Calculated properties

Q: What does r2SCAN give for the (001) surface of FeB (space group Pccn) (slab: large)?
A: The hydrogen adsorption energy calculated with the r²SCAN functional is -0.07 eV.

Task: estimate the r²SCAN+rVV10 result for NbSnB (space group Cmcm, orthorhombic).
Answer: E_form -0.37 eV per atom